* Br-atom loss on electron ionization of gaseous NbO2Br (products: NbO2⁺ + Br + 2 e⁻): r²SCAN-D4//ωB97X-D3(BJ) (remark: not checked against measurements) 0 K thermochemical limit for the reaction 12.01 eV
* elementary step CH3C(CH2)OH* → CH3C(CH)OH* + H* on the Si-terminated (011) surface of MnP-type RhSi (axes b < a < c): harmonic transition-state theory on r²SCAN+rVV10//rev-vdW-DF2 (remark: the same calculation in rev-vdW-DF2 missed its lab check on barriers) log₁₀ of the forward rate constant k_f (s⁻¹) at 200 °C 6.6, log₁₀ of the forward rate constant k_f (s⁻¹) at 300 °C 7.8, log₁₀ of the forward rate constant k_f (s⁻¹) at 400 °C 8.6, log10 of the reverse reaction rate per site in s⁻¹ at unit coverages and 300 °C 7.2, base-10 logarithm of the reactive sticking coefficient at 300 °C 0.0
* pristine RuAl(110), surface Ru atom (bonded to 6 Al and 4 Ru, and to 2 Cl of the adsorbate; 0.2 Å above the adsorbate-free surface's top heavy atom) beside reacted GeCl4 (split into ClGe (on Ru) and 3 × Cl (on Al and Ru)), at a coverage of 1.00/nm²: RPBE ΔSCF on r²SCAN+rVV10 geometries (remark: its lab check passed, but had no case like this; other products may be lower) XPS chemical shift of Ru 3d5/2 from the substrate component 0.22 eV
* dissociation of adsorbed HCHO to adsorbed HCO and H on Sc/Si-terminated ScSi(010) (unit cell with c < a < b): RPBE//rev-vdW-DF2 transition-state energy relative to the adsorbed reactant 1.06 eV, energy of the activated complex relative to the reactant in the gas phase -0.56 eV
* gallium zinc oxide (amorphous, 1 Ga per 1 Zn), Ga atom (bonded to 4 O; 3.30 Å from the defect) at interstitial H (charge -1; as a hydroxyl; nearest metals Ga at 2.3 Å, Zn at 2.5 Å, Zn at 2.8 Å, Zn at 2.9 Å and Zn at 3.0 Å): r2SCAN (remark: not checked against measurements; a learned potential made the glass; metals trap two of the electrons, and in HSE06 such forms are almost never as stable as charge +1; includes a lasting rearrangement of the glass; without the cell's charged background, about 0.2 eV higher per unit of positive charge; with the core hole its sign may differ) initial-state gallium 1s core-electron binding energy minus its mean value in the film without defects 0.05 eV, initial-state gallium 1s core-electron binding energy minus that of the same atom without the defect 0.16 eV
* amorphous InGaZnO4, O atom (bonded to 1 In and 2 Ga at 1.83 to 2.26 Å), defect-free, quenched sample 1: r²SCAN with semicore states (remark: such values missed their lab check; a learned potential made the glass) NQCC C_Q for ¹⁷O 5.32 MHz
* cubic BAs (F-43m), In dopant on a B site, neutral, defect concentration 1 × 10²⁰ cm⁻³: PBEsol (partly with r²SCAN force constants) + T-matrix and Boltzmann transport (remark: the same calculation in r2SCAN missed its lab check; from a small supercell, whose images affect the defect strongly) mean inverse phonon lifetime at 1.5 THz from the defect mass difference alone 0.62 ns⁻¹, mean inverse phonon lifetime at 2 THz from the defect mass difference alone 2.6 ns⁻¹, mean inverse phonon lifetime at 3 THz from the defect mass difference alone 41 ns⁻¹, mean inverse phonon lifetime at 4 THz from the defect mass difference alone 95 ns⁻¹, mean inverse phonon lifetime at 6 THz from the defect mass difference alone 31 ns⁻¹, mean inverse phonon lifetime at 8 THz from the defect mass difference alone 39 ns⁻¹
* orthorhombic YPdAl, crystal structure from r2SCAN, cell edges b, a, c in order of increasing length: r²SCAN+SOC ballistic conductance per unit area across the (111) plane 0.405 ×10¹⁵ S/m²
* hcp Ru(0001) / Sc-terminated C15 Al2Sc(111) junction, bottom-up layer order, 4:1 surface-cell ratio, up to 0.6% applied strain, close-packed rows parallel: PBEsol + Landauer transport (remark: the same calculation in r2SCAN missed its lab check on sharp joins of pure metals; an idealized interface) areal resistance 2.47 fΩ m², mean electron reflectivity seen from the lower Ru 83.8 %, averaged electron reflection probability from the overlying Al2Sc side 50.4 %, specific Landauer conductance (per unit area) 0.2721 ×10¹⁵ S/m²
* bixbyite In2O3 (Ia-3), defect pair of a Zr dopant on an In site and a N dopant on an O site, charge 0, on the In site with 6 O at 2.13 to 2.23 Å, atom: N with 1 Zr at 2.07 Å and 3 In at 2.13 to 2.21 Å, part of the defect: PBEsol ΔSCF on r²SCAN geometries (remark: such values missed their lab check) N 1s binding energy minus that of nitrogen substituting for oxygen in charge state -1 0.39 eV
* β-Ga2O3, Re dopant on a Ga site, lowest-energy configuration for each charge state: HSE06 (remark: not checked against measurements) Ω_rel for q = +2 with E_F at the valence-band maximum 4.4 Å^3, trace of the relaxation volume tensor for q = +2, E_F at the CBM 19.2 Å^3
* wurtzite GaN (P63mc), defect pair of a Ga monovacancy and a Ge dopant on a Ga site, in the most stable geometry along its diffusion pathway: r2SCAN (remark: a rival form or path lies close; not checked against measurements) lowest principal value of the force dipole tensor at defect charge q = -2, Fermi level at the top of the valence band (positive when it dilates the crystal) 0.1 eV, intermediate principal value of the elastic dipole tensor (positive = expansive) for charge state -2, Fermi level at the VBM 0.4 eV, P_max(q = -2, E_F = E_VBM), largest eigenvalue of the elastic dipole tensor (positive = expansion) 4.8 eV
* Ba1 O3 Ti1 (P4mm), tetragonal perovskite structure, in tension along [100], other stresses relaxed: r2SCAN (remark: in r2SCAN the structure is unstable, or nearly so, even before it's strained) transverse strain ε_⊥ orthogonal to [010] and the load under an applied tensile strain of 1% -0.5 %, transverse strain ε_⊥ orthogonal to [010] and the load under an applied tensile strain of 2.5% -1.2 %, transverse strain ε_⊥ orthogonal to [010] and the load under an applied tensile strain of 5% -2.1 %, transverse strain ε_⊥ orthogonal to [010] and the load under an applied tensile strain of 7.5% -2.8 %, transverse strain ε_⊥ orthogonal to [010] and the load under an applied tensile strain of 10% -3.3 %, transverse strain ε_⊥ orthogonal to [010] and the load under an applied tensile strain of 12.5% -3.8 %
* *MoOCl4 → *MoCl4 + *O on NH*-precovered Mo(110), 5.3 NH* nm⁻², A = 1.12 nm²: RPBE//rev-vdW-DF2 (remark: the layer rearranges into a higher form than its reference, and a lower one may exist) energy of the activated complex relative to the reactant in the gas phase -3.13 eV, coverage-induced shift of the transition-state energy from its clean-surface value, both relative to the gas phase 0.64 eV
* reaction Ti(CH3CH(CH3)O)4(g) + 3/2 [AlI3]2(g) + 5/2 H2(g) → Al3Ti(s) + 4 CH3C(CH3)O(g) + 9 HI(g): ωB97M(2) with measured sublimation enthalpies and rev-vdW-DF2's formation energy of the solid (remark: the same calculation in ωB97M-V missed its lab check) reaction enthalpy at 298 K 15.07 eV
* bare Co(0001) slab, reaction CoCp2 → C10H9Co* + H* (by C-H scission; CoCp2 = bis(cyclopentadienyl)cobalt) at a full inhibitor layer of (dimethylamino)trimethylsilane (bound by SiMe3(NMe2) → SiC5H14N* + ½ H2; 2.0 per nm²), 10 Pa gas pressure, 1.47 nm² cell: transition-state theory on r²SCAN+rVV10 (remark: not checked against measurements; assumes that the H is carried off; its electronic state is in doubt; the inhibitors move aside, over an unknown barrier; with estimated vibrations) lg(r_net / s⁻¹) per site, competing pathways excluded, T = 150 °C -0.3, lg(r_net / s⁻¹) per site, competing pathways excluded, T = 250 °C -0.5, lg(r_net / s⁻¹) per site, competing pathways excluded, T = 350 °C -0.6
* bare Ru(0001) slab, (cyclopentadienyl)tris(dimethylamido)hafnium adsorbed on a full inhibitor layer of 3-hexyne (bound by hexyne → C6H9* + ½ H2; 3.2 per nm²), supercell area of 1.57 nm²: transition-state theory on optB88-vdW//r²SCAN+rVV10 (remark: not checked against measurements; with estimated vibrations) k_B T² d ln k_des/dT for molecular desorption at 250 °C 0.92 eV, lg(k_des/s⁻¹), molecular desorption, T = 150 °C 8.1, lg(k_des/s⁻¹), molecular desorption, T = 250 °C 10.2, lg(k_des/s⁻¹), molecular desorption, T = 350 °C 11.6
* OSG network (SiCOH) of composition Si22C22O33H66 with as many CH3 groups as silicon atoms, reaction Si-O + H2 → Si-H + H-O of one molecule with one Si-O bond, for one representative 1.63 Å Si–O bond, attacked Si coordinated by 3 O and 1 C, leaving O by 2 Si, Si–O–Si angle 133°: r²SCAN+rVV10 (remark: barely checked against measurements; the glass is a bond-switching model; probably about 0.2 eV too low, to judge by coupled cluster on molecules) energy of the transition state with respect to the separated reactants (free molecule and glass) 2.65 eV, ΔE‡ relative to the molecule's lowest minimum beside the bond 2.51 eV
* amorphous mixed oxide of indium, gallium and zinc in the atomic proportions 1:2:1, Ga atom (bonded to 5 O; 3.93 Å from the defect) at interstitial H (charge +1; as a hydroxyl; nearest metals In at 2.5 Å, Ga at 2.5 Å, In at 2.6 Å, Ga at 3.0 Å and Ga at 3.0 Å): LAK on r²SCAN geometries (remark: such values missed their lab check; a learned potential made the glass; includes a lasting rearrangement of the glass) ⁷¹Ga NMR quadrupolar coupling parameter C_Q 10.0 MHz
* ZnO:Be (P63mc, [Be] = 1.2×10²¹ cm⁻³, 2.78% of Zn sites), periodically repeated neutral dopants, lattice constants fixed at the undoped r2SCAN values, no SOC: TASK on r²SCAN geometries (remark: not checked against measurements) ratio of free-carrier concentration in the host bands to dopant concentration 0.00
* alpha-cristobalite SiO2 (101) surface, single silanol coverage 4.9 /nm², reaction O-Hf(NEtMe)3* → O-HfH(NEtMe)2* + MeN=CHMe (β-hydride elimination; following O-H* + Hf(NEtMe)4 → O-Hf(NEtMe)3* + HNEtMe; the grafted Hf is bonded to one O and one OH of the surface), surface supercell of 1.63 nm²: RPBE//r²SCAN+rVV10 (remark: not checked against measurements) reaction energy to the separated products 1.09 eV, reaction energy to separated products at the most favorable site found 0.96 eV, ΔE_r to the adsorbed product state, prior to desorption 1.12 eV, product desorption energy -0.03 eV
* BF(OH)⁺ → B(OH)⁺ + F (gas phase): ωB97M-V//ωB97X-D3(BJ) (remark: not checked against measurements) dissociation energy D_0 7.20 eV
* gaseous WEtCl5⁻, doublet, anion of: pentachloro(ethyl)tungsten: ωB97X-D3(BJ) Hirshfeld charge of the tungsten atom 0.46 e, ethyl ligand charge (Hirshfeld) -0.23 e, minimum Hirshfeld charge on a single Cl atom -0.29 e, maximum Cl partial atomic charge (Hirshfeld) -0.22 e, Hirshfeld spin population on the W atom 0.78, Hirshfeld spin population on the ethyl ligand 0.01
* amorphous mixed oxide of indium, gallium and zinc in the atomic proportions 1:3:6, Ga atom (bonded to 4 O at 1.80 to 1.91 Å), defect-free quenched configuration #1: LAK on r²SCAN geometries (remark: such values missed their lab check; a learned potential made the glass) ⁷¹Ga NMR quadrupolar coupling parameter C_Q 16.3 MHz